- Ag2ZnGeS4 (I-42m): PET-OMat-S (machine-learned potential) c44 29.76 GPa, Hill-averaged Poisson ratio 0.337, longitudinal sound speed in the polycrystalline material 4.410 km/s, transverse acoustic velocity vT in polycrystalline form 2.188 km/s, Debye temperature (elastic) 260.8 K
- HfTiMoPd (P4mm): PET-OMat-S (machine-learned potential) c44 43.22 GPa, Hill-averaged Poisson ratio 0.354, longitudinal sound speed in the polycrystalline material 4.589 km/s, transverse acoustic velocity vT in polycrystalline form 2.181 km/s, Debye temperature (elastic) 283.8 K
- InGa₂AlSb₄ (I4̄2m): rVV10 c44 30.60 GPa, Hill-averaged Poisson ratio 0.264, theoretical Vickers hardness (Hv, empirical model) 3.614 GPa, longitudinal sound speed in the polycrystalline material 3.868 km/s, transverse acoustic velocity vT in polycrystalline form 2.191 km/s, Debye temperature (elastic) 228.5 K
- Ti3Mn2Fe (P4/mmm): MACE-MPA-0 (machine-learned potential) c44 63.61 GPa, Hill-averaged Poisson ratio 0.298, longitudinal sound speed in the polycrystalline material 6.596 km/s, transverse acoustic velocity vT in polycrystalline form 3.538 km/s, Debye temperature (elastic) 498.8 K
- MgGeS₃ (R3̄): MACE-MPA-0 (machine-learned potential) c44 18.44 GPa, Hill-averaged Poisson ratio 0.345, longitudinal sound speed in the polycrystalline material 5.542 km/s, transverse acoustic velocity vT in polycrystalline form 2.697 km/s, Debye temperature (elastic) 336.0 K
- zirconium germanate (I4₁/amd): rigid-ion Morse (force field) c44 46.72 GPa, highest Γ-point phonon frequency of the simulation cell 1042 cm^-1, Hill-averaged Poisson ratio 0.358, longitudinal sound speed in the polycrystalline material 7.878 km/s, transverse acoustic velocity vT in polycrystalline form 3.706 km/s, Debye temperature (elastic) 545.3 K
- K4ZnSb2 (R-3m): PET-MAD-S 1.6 (machine-learned potential) c44 2.36 GPa, Hill-averaged Poisson ratio 0.324, longitudinal sound speed in the polycrystalline material 2.774 km/s, transverse acoustic velocity vT in polycrystalline form 1.417 km/s, Debye temperature (elastic) 135.3 K
- W₂IrNiCu₂Al₂ (P4̄m2): PET-OMat-S (machine-learned potential) (remark: doubtful: it relaxed to a cell whose proportions differ from the given one's by over 8%) c44 81.16 GPa, Hill-averaged Poisson ratio 0.394, longitudinal sound speed in the polycrystalline material 4.615 km/s, transverse acoustic velocity vT in polycrystalline form 1.934 km/s, Debye temperature (elastic) 271.8 K
- Ca₂Zn₂GeSn (P6̄m2): PET-OMat-S (machine-learned potential) c44 34.06 GPa, Hill-averaged Poisson ratio 0.188, longitudinal sound speed in the polycrystalline material 4.397 km/s, transverse acoustic velocity vT in polycrystalline form 2.727 km/s, Debye temperature (elastic) 313.1 K
- Cd5STe4 (I-4m2): PET-OMAD-S (machine-learned potential) c44 20.50 GPa, Hill-averaged Poisson ratio 0.347, longitudinal sound speed in the polycrystalline material 3.328 km/s, transverse acoustic velocity vT in polycrystalline form 1.613 km/s, Debye temperature (elastic) 169.7 K
- LaPdSi (I41md): PET-OMat-S (machine-learned potential) c44 20.83 GPa, Hill-averaged Poisson ratio 0.393, longitudinal sound speed in the polycrystalline material 4.075 km/s, transverse acoustic velocity vT in polycrystalline form 1.715 km/s, Debye temperature (elastic) 204.3 K
- CdHg4Se5 (I-4): PET-OMAD-S (machine-learned potential) c44 21.62 GPa, Hill-averaged Poisson ratio 0.372, longitudinal sound speed in the polycrystalline material 3.007 km/s, transverse acoustic velocity vT in polycrystalline form 1.357 km/s, Debye temperature (elastic) 148.9 K
- LaPtBiO₆ (P312): MACE-MPA-0 (machine-learned potential) c44 40.56 GPa, Hill-averaged Poisson ratio 0.357, longitudinal sound speed in the polycrystalline material 4.574 km/s, transverse acoustic velocity vT in polycrystalline form 2.159 km/s, Debye temperature (elastic) 293.3 K
- RbCrS₂ (R3m): SevenNet-l3i5 (machine-learned potential) c44 25.77 GPa, Hill-averaged Poisson ratio 0.264, longitudinal sound speed in the polycrystalline material 4.877 km/s, transverse acoustic velocity vT in polycrystalline form 2.761 km/s, Debye temperature (elastic) 326.6 K
- HfNi₂P₂ (P3̄m1): MACE-MPA-0 (machine-learned potential) c44 68.91 GPa, Hill-averaged Poisson ratio 0.298, longitudinal sound speed in the polycrystalline material 5.555 km/s, transverse acoustic velocity vT in polycrystalline form 2.978 km/s, Debye temperature (elastic) 407.1 K
- BaCaZn₂Al₂ (P3̄m1): PET-OMAD-S (machine-learned potential) c44 19.77 GPa, Hill-averaged Poisson ratio 0.238, longitudinal sound speed in the polycrystalline material 4.333 km/s, transverse acoustic velocity vT in polycrystalline form 2.542 km/s, Debye temperature (elastic) 289.6 K
- BaSrWMoO8 (I-4): PET-OMat-S (machine-learned potential) c44 24.69 GPa, highest Γ-point phonon frequency of the simulation cell 871.7 cm^-1, enthalpy of mixing ΔH_mix from the I4̄ end members Ba₂WMoO₈ and Sr₂WMoO₈ 10.41 meV/atom, Hill-averaged Poisson ratio 0.310, longitudinal sound speed in the polycrystalline material 4.135 km/s, transverse acoustic velocity vT in polycrystalline form 2.171 km/s
- YZrP₂ (P4/mmm): MACE-MPA-0 (machine-learned potential) c44 59.06 GPa, Hill-averaged Poisson ratio 0.217, longitudinal sound speed in the polycrystalline material 6.567 km/s, transverse acoustic velocity vT in polycrystalline form 3.948 km/s, Debye temperature (elastic) 476.0 K
- LiGeAs (R-3m): rVV10 c44 30.51 GPa, Hill-averaged Poisson ratio 0.223
- TaIrPdNi (I4̄m2): MACE-MPA-0 (machine-learned potential) c44 125.7 GPa, Hill-averaged Poisson ratio 0.314, longitudinal sound speed in the polycrystalline material 4.916 km/s, transverse acoustic velocity vT in polycrystalline form 2.562 km/s, Debye temperature (elastic) 350.6 K
- MoRhPt (I4mm): PET-OMAD-S (machine-learned potential) c44 139.8 GPa, Hill-averaged Poisson ratio 0.296, longitudinal sound speed in the polycrystalline material 5.323 km/s, transverse acoustic velocity vT in polycrystalline form 2.866 km/s, Debye temperature (elastic) 390.8 K
- Ba₂Zn₃Ag (R3̄m): SevenNet-l3i5 (machine-learned potential) c44 14.20 GPa, Hill-averaged Poisson ratio 0.357, longitudinal sound speed in the polycrystalline material 2.755 km/s, transverse acoustic velocity vT in polycrystalline form 1.299 km/s, Debye temperature (elastic) 146.9 K
- Mg₄GeSn (R3̄m): PET-OMAD-S (machine-learned potential) c44 30.36 GPa, Hill-averaged Poisson ratio 0.240, longitudinal sound speed in the polycrystalline material 4.945 km/s, transverse acoustic velocity vT in polycrystalline form 2.893 km/s, Debye temperature (elastic) 333.7 K
- BaGa₂Se₄ (I4/m): MACE-MPA-0 (machine-learned potential) c44 2.01 GPa, Hill-averaged Poisson ratio 0.349
- C₂Si₃Ge₅ (R3m): PBEsol c44 57.72 GPa, Hill-averaged Poisson ratio 0.247, theoretical Vickers hardness (Hv, empirical model) 8.715 GPa, longitudinal sound speed in the polycrystalline material 6.193 km/s, transverse acoustic velocity vT in polycrystalline form 3.589 km/s, Debye temperature (elastic) 457.0 K
- Hg₂AgAlTe₄ (I4̄2m): PET-OMAD-S (machine-learned potential) c44 20.41 GPa, Hill-averaged Poisson ratio 0.352, longitudinal sound speed in the polycrystalline material 3.072 km/s, transverse acoustic velocity vT in polycrystalline form 1.466 km/s, Debye temperature (elastic) 154.2 K
- Ga₄P₂AsSb (P4̄m2): GFN1-xTB (tight binding) c44 36.49 GPa, Hill-averaged Poisson ratio 0.299, theoretical Vickers hardness (Hv, empirical model) 4.412 GPa, longitudinal sound speed in the polycrystalline material 4.714 km/s, transverse acoustic velocity vT in polycrystalline form 2.524 km/s, Debye temperature (elastic) 289.6 K
- ZrCo₂Sb₂ (I4/mmm): MACE-MPA-0 (machine-learned potential) (remark: doubtful: it relaxed to a cell whose proportions differ from the given one's by over 8%) c44 35.70 GPa, Hill-averaged Poisson ratio 0.378, longitudinal sound speed in the polycrystalline material 4.635 km/s, transverse acoustic velocity vT in polycrystalline form 2.052 km/s, Debye temperature (elastic) 264.6 K
- NbNi2Zn3 (P4/mmm): PET-OMat-S (machine-learned potential) c44 106.6 GPa, Hill-averaged Poisson ratio 0.364, longitudinal sound speed in the polycrystalline material 4.914 km/s, transverse acoustic velocity vT in polycrystalline form 2.271 km/s, Debye temperature (elastic) 320.4 K
- Mg₂PtSn (P6₃/mmc): SevenNet-0 (machine-learned potential) c44 23.41 GPa, Hill-averaged Poisson ratio 0.391, longitudinal sound speed in the polycrystalline material 4.110 km/s, transverse acoustic velocity vT in polycrystalline form 1.736 km/s, Debye temperature (elastic) 216.0 K
- TaRh₂Al (P4/mmm): PET-MAD-S 1.6 (machine-learned potential) c44 93.23 GPa, Hill-averaged Poisson ratio 0.307, longitudinal sound speed in the polycrystalline material 5.237 km/s, transverse acoustic velocity vT in polycrystalline form 2.766 km/s, Debye temperature (elastic) 377.4 K
- Al₃P₂As (P3m1): GFN1-xTB (tight binding) c44 29.80 GPa, Hill-averaged Poisson ratio 0.286, theoretical Vickers hardness (Hv, empirical model) 5.214 GPa, longitudinal sound speed in the polycrystalline material 6.407 km/s, transverse acoustic velocity vT in polycrystalline form 3.506 km/s, Debye temperature (elastic) 418.8 K